N substituting for O near the a-HfO$_2$/a-InGa$_3$Zn$_2$O$_8$ interface, z = 0.1 Å into a-InGa$_3$Zn$_2$O$_8$ (z = 0 at interface 1), bonding neighbors: 2 Hf, 1 In; hybrid DFT (HSE06) (remark: one site in one model; one charge is only metastable; the glass itself may hold the carrier; includes a wider rearrangement of the stack; not converged with the cell's size; its depth differs with its charge; this method missed its lab check); +2/+1 CTL referenced to the VBM of amorphous InGa$_3$Zn$_2$O$_8$: 3.35 eV; E$_c$ − E(+2/+1), amorphous InGa$_3$Zn$_2$O$_8$: -0.49 eV; +2/+1 CTL referenced to the VBM of amorphous HfO$_2$: 2.79 eV; E$_c$ − E(+2/+1), amorphous HfO$_2$: 2.76 eV; +1/0 CTL referenced to the VBM of amorphous InGa$_3$Zn$_2$O$_8$: 3.28 eV; E$_c$ − E(+1/0), amorphous InGa$_3$Zn$_2$O$_8$: -0.42 eV